DFT results

palladium silicide (Pd2Si) (space group #189), He hopping between interstitial positions, in the slowest direction, along [001] by r²SCAN + harmonic transition-state theory (remark: not checked against measurements) => log10 of the diffusivity in m²/s (100 °C) -33.1, log10 of the diffusivity in m²/s (400 °C) -20.8, log10 of the diffusivity in m²/s (800 °C) -15.2, activation energy of diffusion (Arrhenius slope at 400 °C) 2.03 eV, log10 of the diffusion prefactor D0 in m²/s (400 °C) -5.6
ZrSiO4 (space group I41/amd), Cu on Si's site by r²SCAN with HSE06 band edges (remark: this method missed its lab check on levels) => zero phonon line (electron capture at charge -1) 3.42 eV, relaxation energy (electron capture at charge -1) 0.94 eV, mean phonon energy (electron capture at charge -1) 75 meV, lower bound on the Huang Rhys factor (electron capture at charge -1) 12.6, classical barrier to nonradiative capture (electron capture at charge -1) 1.63 eV, emission width at 300 K (electron capture at charge -1) 0.66 eV